Computed values

* LaCoNiAs2 (I-4m2): GGA-PBEsol magnetic moment 0.14 μB/atom
* Ca2SiSe4 (Cmmm): r2SCAN meta-GGA computed band gap 0.39 eV
* RhKO2 (R-3m, #166), Co incorporated on the Rh sublattice, 1 in every 7 substituted: vdW-DF2 substitution energy -0.11 eV
* Pt2B, slab model of the (10-11) surface, thickness ≈ 10 Å, Au substituted for the outermost Pt: MS1 work function 5.19 eV
* Ba2Pt6GaAs (R-3m), (11-20) surface, 10.0 Å film: BEEF-vdW work function 4.47 eV
* CoMgLi2F6 (R3, #146), Pb incorporated on the Li sublattice (6-fold site), 1 in every 8 substituted: r2SCAN meta-GGA lattice constant a 5.208 Å, lattice constant c 13.78 Å, mean distance from the doped site to its 6 nearest neighbours 2.498 Å, change in volume per atom 7.065 %
* InPO4 (I-4), (100) surface, 5.2 Å film: HSE12s ionization potential 9.71 eV
* wurtzite indium nitride (P63mc, #186), (10-10)-oriented surface, film thickness 12.3 Å: PET-OMat-S (machine-learned potential) surface energy 1.19 J/m2
* Ga3AlCoRuSc3 (P-6, #174): MACE-MPA-0 (machine-learned potential) volume 16.6 Å³/atom
* Ga3Pd2RhSc3 (P-62m, #189), (10-10)-oriented surface, film thickness 6.3 Å: BEEF-vdW (remark: doubtful: it includes the strain energy of another functional's geometry) surface energy 1.54 J/m2
* TaFeTe2 (P3m1), sheet, 1 layer: DFT-LDA magnetic moment 0.09 μB/atom
* MgYAl4 (P-3m1), Au substituting for Mg, 1 in 6: r2SCAN meta-GGA lattice constant a 5.534 Å, lattice constant c 8.714 Å, mean distance from the doped site to its 16 nearest neighbours 3.367 Å, change in volume per atom 0.432 %